DFT results

crystal; case; method; remark; effective frequency of the polar lattice vibrations [cm-1]
lanthanum- and hydrogen-doped tetragonal HfO2 (space group P42/nmc) with La on 3.12% of the cation sites and H on 1.56% of the anion sites; σ = 0, single SQS configuration, Hf31LaO63H; r2SCAN+rVV10; "the tetragonal cell is distorted, and is tetragonal only on average; the cell is held, and may deform if free"; 149